Crystal, Symmetry, Case, Method, Remark, Formation energy E_f of the defect with charge +2 for a Fermi level at the top of the valence band [eV], Formation energy E_f of the defect with charge +1 for a Fermi level at the top of the valence band [eV], Formation energy E_f of the defect with charge 0 for a Fermi level at the top of the valence band [eV]
monoclinic samarium iodate, P2_1/c, "oxygen vacancy, 4e (0.23, 0.21, 0.83), μi from equilibrium with the host's decomposition phases", r2SCAN with HSE06 band edges, further charges may be stable, -2.09, -0.40, 1.68